Within HISS, tetragonal RuPdNi$_2$ (#123) (on the lattice of MnPdNi2) is found to have a calculated band gap of 0.00 eV.
Al5PAs2Sb2 (Imm2) was studied in DFT (r2SCAN) (remark: without LO-TO splitting), where its top zone-centre optical mode equals 409 cm-1.
Within DFT-PBEsol, orthorhombic Ga$_3$AlP$_2$N$_2$ (#25) is found to have a formation energy from the elements of -0.38 eV per atom.
Within hybrid DFT (HSE06), rhombohedral rubidium hexafluorotungstate(V) (RbWF$_6$) (#148) (on the lattice of RbCrF6) (remark: doubtful: the cells may be in different spin or electronic states, so their differences needn't come from the stated change) is found to have a DOS near E$_F$ (about ±0.2 eV) of 0.641 states/eV per atom.
Within DFT-PBEsol, rhombohedral InAl$_4$N$_2$P$_3$ (#160) (+3% biaxial strain in the (10-10) plane, other dimensions held) (remark: without LO-TO splitting) is found to have a top zone-centre optical mode of 651 cm-1.
Within PET-OMat-S (machine-learned potential), tetragonal Y$_3$PdCd$_2$ (#123) is found to have a lowest zone-center optical phonon frequency (negative if imaginary) of 58.90 cm-1.
tetragonal Hf$_2$ZrCN$_2$ (#107) was studied in DFT-PBEsol, where its formation energy from the elements equals -1.64 eV per atom.
monoclinic Mo$_2$S$_2$SeTe (#8) (+2% biaxial strain in the (100) plane) was studied in HSE06+D3(BJ), where its average volume per atom equals 19.1 Å³/atom.
tetragonal TaNiIr$_2$ (#119) was studied in HSE12s, where its lowest zone-center optical phonon frequency (negative if imaginary) equals 68.06 cm-1.
triclinic InGaAs$_2$O$_8$ (#2) (on the lattice of InGaSb2O8) was studied in TPSSh, where its calculated minimum direct band gap equals 0.762 eV.
Within r2SCAN+D3(BJ)-ATM, monoclinic YSeO$_3$F (#11) (-0.75% uniaxial strain along [100]) is found to have a lowest zone-center optical phonon frequency (negative if imaginary) of 48.97 cm-1, an average high-frequency dielectric constant of 2.833 and an isotropically averaged refractive index n(λ → ∞) of 1.683.
NaCdP (P4/nmm) was studied in hybrid DFT (HSE06), where its calculated minimum direct band gap equals 0.952 eV.
Within hybrid DFT (HSE06), Mg2Ni3PdAl2 (I4mm) is found to have a formation energy from the elements of -0.59 eV per atom.
Within DFT (r2SCAN), RbHS (P21/m) (remark: without LO-TO splitting) is found to have a top zone-centre optical mode of 2657 cm-1.
Within DFT-PBEsol, rhombohedral ordered Sr$_{0.5}$Ca$_{0.5}$S (#166) is found to have an average volume per atom of 24.4 Å³/atom.
Within evGW0@PBEsol, monoclinic Ga$_2$S$_2$Te (#9) (+3% uniaxial strain along [100]) is found to have a calculated minimum direct band gap of 2.978 eV.
LuSbI6 (C2) was studied in DFT (LDA), where its calculated minimum direct band gap equals 2.474 eV.
In3Al3Sb2As4 (P3m1) (at 2 GPa) was studied in DFT (r2SCAN) (remark: without LO-TO splitting), where its top zone-centre optical mode equals 381 cm-1.
Within DFT (r2SCAN), BeAg₂PbSe₄ (I4̄, no. 82) is found to have a lowest zone-center optical phonon frequency (negative if imaginary) of 26.71 cm-1.
Hf5Co (P4/mmm) was studied in HISS, where its average volume per atom equals 20.3 Å³/atom.
trigonal HfTiSe$_2$Te$_2$ (#156) (+2% biaxial strain in the (0001) plane) was studied in PBEsol+DMFT, where its maximum dynamically screened moment of a d shell in the paramagnetic state equals 0.112 μ_B, its highest instantaneous on-site magnetic moment of the d electrons equals 1.482 μ_B and its mass enhancement m*/m equals 1.128.
Within GAM, MgCdHg4Te6 (P3m1) (+1.5% biaxial strain in the (0001) plane) (remark: without LO-TO splitting) is found to have a top zone-centre optical mode of 236 cm-1.
Within hybrid DFT (HSE06), In4SiGe3O14 (R-3m) (remark: doubtful: it includes the strain energy of another functional's geometry) is found to have a mixing enthalpy with respect to Fd$\bar{3}$m In$_2$Si$_2$O$_7$ and Fd$\bar{3}$m In$_2$Ge$_2$O$_7$ of -0.885 meV per atom.
Within HLE16, corundum-type indium oxide (#167) is found to have a calculated minimum direct band gap of 2.356 eV. When In2O3 (Ia-3) is measured, the optical gap is 3.7 eV.